Computed values

ordered Sc$_{0.375}$Ga$_{0.125}$Al$_{0.5}$N (#8), neutral N vacancy (V$_{N}$) (site 2 of 8), 32-atom cell, from the pure elements; r2SCAN+rVV10; defect formation energy 4.7 eV
SrGa2Te4 (Cccm), La substituting for Sr, 16.7% La; r2SCAN meta-GGA; lattice parameter a 6.780 angstrom; cell length b 11.72 angstrom; c-axis length 11.78 angstrom; mean dopant–neighbour distance over the 8 closest atoms 3.413 angstrom; volume change per atom -1.027 %
Hf4TaSe10 (P-3m1), neutral Se vacancy (site 2 of 5), 45-atom cell; r2SCAN+D3(BJ); average displacement of first-nearest-neighbor atoms away from the defect site 0.300 angstrom; maximum displacement of a host atom from its unrelaxed position 0.322 angstrom
intermetallic Ca$_{2}$LaCu (#99), (110) slab, 7.6 Å film; r2SCAN meta-GGA; work function 2.8 eV
Pb7S6Se (R-3); r2SCAN0; calculated largest spacing between adjacent energy levels near the Fermi level 1.917 eV; calculated HOMO-LUMO gap 1.917 eV
Ba2CuO3 (Immm); rVV10; electronic density of states near the Fermi level (within about 0.4 eV) 0.127 states/eV per atom
Mg4CuZn (I422), (100) surface, 13.1 Å film; r2SCAN+D3(BJ); work function 3.5 eV
PbGeSn$_{2}$Se$_{3}$Te (#38); rMGGAC; hole eff. mass (directional harmonic avg.) 0.180 m₀